Computed values

Q: What does r2SCAN on r2SCAN+rVV10 geometries give for a freestanding (-111)-oriented monoclinic HfO2 (P21/c) thin film with a thickness of 6 cation layers (bare, doped with 2 In for Hf and 1 O vacancy per 44 Å² cell, dopants in the second cation layer) (remark: not checked against measurements; includes a move of the O vacancy to the surface)?
A: The solution energy (taking up bixbyite In2O3 and giving off monoclinic HfO2) is 0.752 eV per In and the change on doping in the vacuum-level step (face near the dopants minus far face) is -0.82 eV.